First-principles data

crystal, symmetry, functional, remark, result, observed
CuCrTaO6, No. 102, r2SCAN+U shifted to the HSE06 gap, -, "calculated optical absorption onset relative to Eg 0.11 eV; threshold energy for direct absorption of 10 per micrometer 1.62 eV; absorption coefficient at 589 nm from direct transitions 29 per μm; ideal solar cell efficiency η (thickness L = 0.5 μm, direct absorption) 30.3 %", -
CuGa6, No. 63, r2SCAN meta-GGA, -, reflectivity at 450 nm 82 %; reflectivity at 550 nm 84 %; reflectivity at 633 nm 83 %; reflectivity at 650 nm 83 %, -
MnCoRuSb, No. 216, r2SCAN meta-GGA, -, Sb 5s PDOS per atom integrated over occupied states 1.5; EF-referenced center of mass of the occupied Sb 5s partial DOS -11.19 eV; Sb 5p PDOS per atom integrated over occupied states 3.5; EF-referenced center of mass of the occupied Sb 5p partial DOS -5.15 eV, -
Co2Ni8Zn, No. 12, r2SCAN meta-GGA, -, magnetic moment at the Co site 2.03 μB; magnetic moment at the Zn site -0.04 μB, -
SrAg3Se3, No. 148, r2SCAN+rVV10, -, Bader partial charge averaged over Ag sites 0.29 e; Bader partial charge averaged over Sr sites 1.48 e; Bader partial charge averaged over Se sites -0.79 e, -
Ba5Si, No. 12, r2SCAN meta-GGA, -, calculated bandgap 0.00 eV, -
BaRh4Sb2O12, No. 87, r2SCAN meta-GGA, elastically unstable, C11 101 GPa; C12 197 GPa; C13 91.4 GPa; C33 362 GPa; C44 59.3 GPa; C66 32.4 GPa, -
Fe3Zn5, Cmmm, r2SCAN meta-GGA, -, σ_abs/V for a small spherical nanoparticle in water at λ = 400–700 nm 19 μm²/μm³; σ_abs/V for a small spherical nanoparticle in water at λ = 700–1350 nm 5.8 μm²/μm³, -
AuIn5Se8, No. 111, r2SCAN+rVV10, -, dNN(In–Se) 2.56 angstrom; dNN(Au–Se) 2.61 angstrom, -
HfTiRh4Zn2, No. 123, r2SCAN meta-GGA, -, average volume per atom 14.4 Å^3/atom, -
MgIn3Ga2, C2/m, r2SCAN meta-GGA, -, In 5s PDOS per atom integrated over occupied states 1.3; EF-referenced center of mass of the occupied In 5s partial DOS -4.74 eV; In 5p PDOS per atom integrated over occupied states 1.8; EF-referenced center of mass of the occupied In 5p partial DOS -3.40 eV; Ga 4s PDOS per atom integrated over occupied states 1.2; EF-referenced center of mass of the occupied Ga 4s partial DOS -6.13 eV, -
La2MgCo, C2/m, r2SCAN meta-GGA, -, Im ε_inter at ħω = 3 eV 11; Im ε_inter at ħω = 5 eV 4.9, -
CsErZnTe3, No. 63, r2SCAN+rVV10, 4f levels left out, distance to the convex hull 0.0 meV atom⁻¹; density 5.91 g/cm³; formation enthalpy with spin-orbit coupling -1.285 eV atom⁻¹, "density = 5.916 g/cm³ (orthorhombic, 153 K, calculated from X-ray cell)"
TiRuCl6, P31m, r2SCAN+U+rVV10, -, abs(CQ) for Ru 88.5 MHz; highest Ru NQR frequency 26.5 MHz, -
Sr16Ru15O48, P-1, r2SCAN meta-GGA, -, C11 286 GPa; C12 109 GPa; C13 113 GPa; C22 288 GPa; C23 107 GPa; C33 293 GPa, -
HgCrPuO6, No. 15, r2SCAN+U, -, chromium electric field gradient (Vzz) 1.92 ×10²¹ V/m²; EFG asymmetry (Cr) 0.02; abs(CQ) for Cr 6.96 MHz; highest Cr NQR frequency 3.48 MHz, -
Yb3AgO6, No. 2, r2SCAN meta-GGA, -, electron DOS effective mass 19 m₀; electron effective density of states (Nc) at 300 K 2.1e+21 cm⁻³; energy separation to the next conduction band of the same spin 0.00 eV; hole effective mass mh* 5.5 m₀; hole DOS mass mdh 7.3 m₀; effective density of states in the valence band at 300 K 5e+20 cm⁻³, -
Ag2CdSnSe2S2, No. 42, r2SCAN+rVV10 shifted to the HSE06 gap, -, n∞ 2.71; ion-clamped dielectric constant 7.33; real refractive index (589 nm) 2.82; birefringence in the long-wavelength limit 0.093; birefringence Δn at 589 nm 0.287; threshold energy for direct absorption of 1 per micrometer 0.97 eV, -
Sc2RhIrIn4, Amm2, r2SCAN meta-GGA, -, average volume per atom 20.3 Å^3/atom, -
Fe2GeI8, No. 12, r2SCAN+U+rVV10, -, Bader partial charge averaged over Fe sites 1.13 e; Bader partial charge averaged over Ge sites 0.76 e; Bader partial charge averaged over I sites -0.38 e, -
Ca3NiAl3Sn2, No. 189, r2SCAN meta-GGA, -, incompressibility 61 GPa, -
Fe2ZnAl3, No. 123, r2SCAN meta-GGA, -, unscreened plasma energy of the conduction electrons 3.53 eV; minimum Drude plasma frequency over polarization directions 1.80 eV; lowest plasmon energy ħω_pl 18.50 eV; solar absorptance at zero transmittance 44 %; visible light transmittance of a 10 nm film 26 %; bandwidth of hyperbolic dispersion 0.00 eV, -
fülöppite (Pb3Sb8S15), -, r2SCAN+rVV10, -, "S 3p PDOS per atom integrated over occupied states 4.6; sulfur 3p band centre (filled states only, valence band top at zero) -2.41 eV", -
Ta2V3Pt, No. 194, r2SCAN meta-GGA, -, formation energy from the elements -0.40 eV atom⁻¹, -